DFT results

At the DFT (PBEsol) level, a 2D sheet of ScSbSe2Te shows a mean nearest-neighbour (NN) spacing of 2.733 Å, a geometric thickness (center to center of the outermost atoms) of 6.849 Å, an a-axis length of 3.984 Å, a lattice parameter b of 6.991 Å and an average Sc-site bond length (6 nearest neighbors) of 2.826 Å. At the DFT (PBEsol) level, CdGa2O4 (R3m) (+1.5% shear strain between [1-100] and [0001]) shows a mean nearest-neighbour (NN) spacing of 1.960 Å, a d_min(Ga–first shell) of 1.846 Å and a longest Ga–X distance (X = first-shell neighbor) of 2.069 Å. At the DFT (PBE) level, BaLi2 (P6/mmm) (on the lattice of BaAu2) shows a mean nearest-neighbour (NN) spacing of 3.049 Å and an average Li-site bond length (3 nearest neighbors) of 2.812 Å. According to DFT (PBE), phenacite-type trigermanium tetranitride (+3% biaxial strain in the (0001) plane, other dimensions held) has a mean nearest-neighbour (NN) spacing of 1.883 Å, a d_min(N–first shell) of 1.880 Å and a longest N–X distance (X = first-shell neighbor) of 1.910 Å. According to DFT-LDA, a sheet of In3Ga5Se8 (+1% biaxial strain in its plane) has a mean nearest-neighbour (NN) spacing of 2.476 Å, a geometric thickness (center to center of the outermost atoms) of 5.212 Å, a d_min(In–first shell) of 2.551 Å and a longest In–X distance (X = first-shell neighbor) of 2.705 Å. At the DFT (PBEsol) level, Al3N2P (P3m1) (on the lattice of Ga3N2P) shows a mean nearest-neighbour (NN) spacing of 1.998 Å and a mean radius of the first coordination shell around the aluminum site of 1.999 Å. At the DFT (PBE) level, dipotassium telluride (K2Te) (Fm-3m) (+5.4% shear strain between [001] and [110]) shows a mean nearest-neighbour (NN) spacing of 3.513 Å, a d_min(K–first shell) of 3.513 Å and a longest K–X distance (X = first-shell neighbor) of 3.628 Å. According to DFT (PBE), HfPt2CoSi4 (Pm) (on the lattice of TiPt2CoSi4) has a mean nearest-neighbour (NN) spacing of 2.411 Å and an average Hf-site bond length (10 nearest neighbors) of 2.701 Å. At the DFT (PBEsol) level, Pt4MoNbSi6 (Pm) (-1.5% uniaxial strain along [010], other dimensions held) shows a mean nearest-neighbour (NN) spacing of 2.435 Å, a d_min(Si–first shell) of 2.389 Å and a longest Si–X distance (X = first-shell neighbor) of 2.701 Å. At the DFT (PBE) level, CoF3 (R-3c) (+5.4% shear strain between [11-20] and [0001]) (remark: doubtful) shows a mean nearest-neighbour (NN) spacing of 1.885 Å, a d_min(Co–first shell) of 1.866 Å and a longest Co–X distance (X = first-shell neighbor) of 1.919 Å. According to DFT-LDA, ZrMoN2 (P-6m2) (on the lattice of HfZrN2) has a mean nearest-neighbour (NN) spacing of 2.227 Å and an average Mo-site bond length (6 nearest neighbors) of 2.204 Å. At the r2SCAN meta-GGA level, NaMgPO3 (C2/c) (on the lattice of NaMgBO3) shows a mean nearest-neighbour (NN) spacing of 1.721 Å and an average P-site bond length (3 nearest neighbors) of 1.554 Å. According to DFT (PBE), WNbCN (Pmm2) (+6.75% shear strain between [010] and [001]) has a mean nearest-neighbour (NN) spacing of 2.185 Å, a d_min(Nb–first shell) of 2.220 Å and a longest Nb–X distance (X = first-shell neighbor) of 2.274 Å. At the DFT-LDA level, SnCdTi4C2 (P-6m2) (on the lattice of Zr4CdSnC2) shows a mean nearest-neighbour (NN) spacing of 2.441 Å and an average Ti-site bond length (3 nearest neighbors) of 2.186 Å. At the r2SCAN meta-GGA level, Sn2Au7Rb4 (R-3m) (+1.5% uniaxial strain along [0001], other dimensions held) shows a mean nearest-neighbour (NN) spacing of 2.957 Å, a d_min(Rb–first shell) of 3.650 Å and a longest Rb–X distance (X = first-shell neighbor) of 4.478 Å. At the DFT (PBE) level, h-BN-type magnesium monoxide (+2.25% uniaxial strain along [0001], other dimensions held) shows a mean nearest-neighbour (NN) spacing of 2.031 Å, a d_min(Mg–first shell) of 2.031 Å and a longest Mg–X distance (X = first-shell neighbor) of 2.163 Å.